Simulation summary

Formula  Symmetry  Method  Remark  Heat of formation [eV per atom]
MgCu5  P-62m  PBEsol  -  -0.02
MgPd2Zn  P4/mmm  PBEsol  -  -0.64
TiNbAl4  Amm2  r2SCAN  -  -0.45
MgMn4Sn  F-43m  MACE-MPA-0 (machine-learned potential)  -  0.18
ZrPt2SSe5  Cm  HSE06  doubtful: it includes the strain energy of another functional's geometry  -0.79
HfNbSe4  P2/m  LDA  doubtful: it includes the strain energy of another functional's geometry  -1.04
Cs2GeCl5Br  I4mm  PBEsol  -  -1.47
BeZnBr4  I222  PBEsol+D3(BJ)  doubtful: it includes the strain energy of another functional's geometry  -1.12